Computed values

Compound; Space group; System; Theory; Remark; Result
a-SiO2 with F coverage of 4.1 nm⁻²; -; "C atom (bonded to 3 H and N; C-N 1.45 Å; one of 3 alike) of intact adsorbed Hf(NEtMe)4, at a coverage of 0.69/nm²"; r2SCAN+rVV10; "one small patch, and a learned potential made the glass; the surface is metastable, as it has a lower form"; "shortest bond length C-H 1.09 Å; longest bond length C-H 1.10 Å; height above the adsorbate-free surface's top heavy atom 4.1 Å"
P-4m2 phase of InAlP2 with carbon substituted for 6.25% of its indium atoms (6.8×10²⁰ dopants per cm³); -; chemically ordered alloy, supercell of neutral dopants, lattice constants from undoped r2SCAN, m dopant site, SOC not included; TASK on r2SCAN geometries; "not checked against measurements; another form is close in energy, and other methods may prefer it"; "shift of the valence band edge on doping (aligned at the host's cores) 0.051 eV; spectral weight kept by the valence band edge 74 %; share of the valence band edge on C 0.4 %; spin splitting of the valence band edge (minority minus majority) 0.033 eV; shift of the conduction band edge on doping (aligned at the host's cores) 0.068 eV; spectral weight kept by the conduction band edge 76 %"
amorphous In-Ga-Zn-O (In:Ga:Zn = 2:1:2); -; "O vacancy holding one H (charge 0; as H on metal; the missing O was bonded to 1 In and 3 Zn; nearest metals Zn at 1.8 Å, Zn at 2.3 Å, Zn at 2.3 Å, In at 3.1 Å and Zn at 3.6 Å)"; LAK on r2SCAN geometries; "not checked against measurements; a learned potential made the glass; this form is never the stable one in HSE06"; "standard deviation of the whole ESR pattern from In, Ga and H hyperfine splittings 574.5 mT; standard deviation of the whole ESR pattern from In, Ga and H hyperfine splittings (without the nucleus that adds most) 7.1 mT; participation ratio of the spin (as a share of a cell of about 160 atoms) 0.034"
Ir(111)/Si-terminated 3C-SiC(111) coincidence interface containing Mo; -; solute replacing the most compressed Ir atom, one per 0.77 nm², 4:3 surface-cell coincidence, 30° rotation, strain on SiC 1.9% and 1.9%; DFT (r2SCAN); "not checked against measurements; an idealized interface, with no sites tried inside the SiC"; segregation energy from a substitutional site in bulk Ir (negative if bound) -0.04 eV
the reaction Rh(acac)3* → Rh(acac)2* + acac* on Rh(211) precovered with 1.1 acac per nm²; -; 1.78 nm² cell, acac: acetylacetonate; RPBE//rev-vdW-DF2; "DFT didn't follow the whole path; the clean surface's value is doubtful"; energy of the transition state less that on the clean surface, both relative to the gas 0.67 eV
(111)-oriented CoSi2 with a bare surface ending in the atomic planes Si, Co, Si; -; "surface Co atom (bonded to 7 Si, and to Cl of the adsorbate; 0.5 Å below the adsorbate-free surface's top heavy atom; one of 2 alike) beside intact adsorbed SnCl4, at a coverage of 0.91/nm²"; RPBE ΔSCF on r2SCAN+rVV10 geometries; "its lab check passed, but had no case like this; partly dissociated, with a bond stretched by over 18%; at best metastable, as a reacted form is lower"; core-level Co 2p3/2 binding-energy shift (relative to the substrate's own line) -0.31 eV
Si0.5Ge0.5(100)-(2×1) with one H per dimer atom plus 3.3 additional O per nm²; -; recoil ejection of SiO from the surface, outward-normal kick to the whole SiO group incl. shared ligands, 3 Si-Ge and 1 O-Si bonds to the surface, Si 3.54 Å below the highest atom, 1.22 nm² cell, 0 K, one trajectory, 14.81 eV recoil; r2SCAN molecular dynamics; -; "gain in potential energy (at 6.86 fs) 2.47 eV; gain in potential energy (at 14.94 fs) 4.15 eV; gain in potential energy (at 23.72 fs) 5.34 eV; gain in potential energy (at 34.13 fs) 7.18 eV; gain in potential energy (at 46.13 fs) 7.26 eV; gain in potential energy (at 56.53 fs) 8.63 eV"
a single Pd adatom on a free monolayer of MoS2, with one top S in 16 missing; -; unreacted with the surface; HSE06+D3(BJ)//r2SCAN+rVV10; the same calculation in r2SCAN+rVV10 missed its lab check; binding energy against the free atom (positive if bound) 4.32 eV
Hf-doped layered hexagonal Al0.75Sc0.25N with charge-compensating cation vacancies (Hf on 6.25%, vacancies on 2.08% of cation sites), layers held flat; -; in-plane lattice fixed to that of wurtzite (0001) at -1% biaxial strain, one Al32Sc12Hf3N48 special quasirandom structure; DFT-PBEsol; not checked against measurements; "lattice constant a 3.249 Å; lattice constant c 4.520 Å"
otherwise H-covered Ge(110); -; "band of the antisymmetric Ge-B stretch of BH2 bonded to two Ge (mixed with the motion of the slab's own bonds; one mode per cell) at the reacting site after the step B2H6(g) → BH3* + BH3(g) (at two bonded surface atoms (bare Ge and bare Ge)), 1.4 nm² cell"; DFT-PBEsol; "not checked against measurements; the product may have lower forms"; infrared intensity (per cell, field normal to the surface) 0.6 km/mol
interstitial H in amorphous In2O3 (in cells of 150 atoms); -; structure 6, 150 atoms per cell; HSE06 (relaxed in HSE06) + transition-state theory with r2SCAN prefactors; "a learned potential made the glass; the activation energy is too high, to judge by measurements on In-Ga-Zn oxides"; "activation energy of the defect's diffusivity (charge +1, 100 to 400 °C) 1.47 eV; log10 of the diffusivity's Arrhenius prefactor in cm²/s (charge +1, 100 to 400 °C) -0.4"
baddeleyite (ZrO2); -; Si(Zr)-Sr(Zr) complex, charge -1, spin 1/2, about C1 symmetry, nucleus: O with 3 Zr at 2.03 to 2.14 Å, 2.68 Å from the atom with the most spin; r2SCAN on HSE06 geometries; this charge is never the stable one; "quadrupole coupling eQVzz/h of ¹⁷O -0.41 MHz; net spin on the atom (in its Voronoi cell) 0.039 electrons"
Al(CH3)2 adsorbed on Al-terminated θ-CuAl2(001) precovered with 9.6 Cl per nm²; -; 1.46 nm² cell; rev-vdW-DF2; "the surface itself rearranges; the layer rearranges into a lower form than its reference; the layer has a lower arrangement that the search missed; may include a further rebuilding of the surface"; "longest Al-C bond length within the adsorbate 1.96 Å; C-H bond length within the adsorbate 1.10 Å"
V-for-W substitution in amorphous Ni55W45; -; average over sites; DFT (r2SCAN); "not checked against measurements; a learned potential made the glass; only 1 site gave a value"; substitution energy (against bulk V and bulk W) -0.34 eV
diffusion of the pair of substitutional B and a vacancy on Si sites along the Σ5 (310)[001] symmetric tilt grain boundary in fluorite NiSi2; -; -; DFT (r2SCAN); "not checked against measurements; a lower path may exist"; migration barrier (along [001]) 1.87 eV
zinc-blende BN; -; Mg(B), q = 0, S = 1/2, approximately C_3v symmetry; hybrid DFT (HSE06); -; "net spin on all the B atoms -0.02 electrons; net spin on all the Mg atoms 0.03 electrons; net spin on all the N atoms 0.99 electrons"
amorphous In-Ga oxide (In:Ga = 2:1); -; "O atom (bonded to 3 In; 2.64 Å from the defect) at an O vacancy (charge +2; the missing O was bonded to 2 In and 1 Ga; nearest metals Ga at 2.0 Å, In at 2.0 Å, In at 2.5 Å, In at 3.4 Å and In at 3.4 Å)"; LAK on r2SCAN geometries; "such values missed their lab check; a learned potential made the glass"; quadrupole coupling C_Q of ¹⁷O 4.12 MHz
amorphous In-Ga-O with In:Ga = 3:1; -; "O atom (bonded to 4 In; 2.74 Å from the defect) at an O vacancy holding two H (charge 0; as two H on metals; the missing O was bonded to 3 In and 1 Ga; nearest metals In at 2.1 Å, Ga at 2.2 Å, In at 2.3 Å, In at 2.4 Å and In at 3.3 Å)"; DFT (r2SCAN); "such values missed their lab check; a learned potential made the glass"; "quadrupole coupling C_Q of ¹⁷O 2.09 MHz; field-gradient asymmetry η 0.67"
HfO2(001) (monoclinic, clean surface); -; intact adsorbed CO2, at a coverage of 0.95/nm²; r2SCAN on r2SCAN+rVV10 geometries; the surface is metastable, as it has a lower form; shift of the vacuum level by the adsorbate (relative to the adsorbate-free surface) 0.15 eV
the aqueous cleavage of the Si-O bond of SiH2(SiH3)-OH (a cluster model of silicon) by water; -; 3 further explicit waters, in pure water, associative path; r2SCAN-D4/SMD//B3LYP-D4; this method missed its lab check; "Gibbs energy of the reactant complex relative to the separated reactants (25 °C) 11.5 kJ/mol; Gibbs energy of the intermediate relative to the separated reactants (adduct, 25 °C) 81.9 kJ/mol; Gibbs energy of the product complex relative to the separated reactants (25 °C) 10.0 kJ/mol"
gaseous Si2H5(NiPr2); -; name: (diisopropylamino)disilane; G0W0@ωB97X-D3(BJ)//ωB97X-D3(BJ); -; "binding energy of occupied level 19 (counted from the highest, with levels of like energy grouped) 19.0 eV; binding energy of occupied level 20 (counted from the highest, with levels of like energy grouped) 20.0 eV"
product complex of the gas-phase protolysis Ru(C2H5)Cp(CO)2 + CH3SH → Ru(C2H5)(CH3S)(CO)2 + CpH; -; total electron spin 0; PW6B95-D3(BJ)//ωB97X-D3(BJ); not checked against measurements; enthalpy at 298 K relative to the separated reactants 67.5 kJ/mol
ordered Hf0.5Zr0.5O2; Pc, #7; N(O), O site, 2 Hf + 2 Zr neighbours at a mean 2.19 Å, net moment 1 μB at charge +4 and 0 μB at charge +3; DFT (r2SCAN); "it has rearranged away from the named sites; one charge is never the lowest (negative U); from an extrapolated curve; such barriers missed their lab check, and real ones can be far lower"; Marcus capture barrier (electron capture at charge +4) 1.74 eV
gaseous SiCpF; -; name: (cyclopentadienyl)fluorosilicon; binary-encounter-Bethe (BEB) theory on G0W0 levels//ωB97X-D3(BJ); not checked against measurements; "electron-impact ionization rate coefficient (Maxwellian electrons, kT = 2 eV) 5.8e-16 m³/s; electron-impact ionization rate coefficient (Maxwellian electrons, kT = 3 eV) 4.1e-15 m³/s; electron-impact ionization rate coefficient (Maxwellian electrons, kT = 5 eV) 2.4e-14 m³/s; electron-impact ionization rate coefficient (Maxwellian electrons, kT = 10 eV) 1.2e-13 m³/s"